With DFT-PBE, we obtain for ZnPbS₂ (R3̄m) an enthalpy of formation of -0.47 eV atom⁻¹. Calculations on ordered Ge₀.₅Si₀.₅O₂ (Ima2) (external pressure of 6 GPa) with rigid-ion Morse (force field) yield a mean atomic volume of 15.4 Å3/atom. Calculations on Nb₂TiZrSi₄ (Pmm2) with DFT-PBE yield an enthalpy of formation of -0.45 eV atom⁻¹. Calculations on ordered Si₀.₅Sn₀.₅ (Cm) ((001) plane strained biaxially by +1%) with GFN1-xTB (tight binding) yield a mean atomic volume of 27.2 Å3/atom.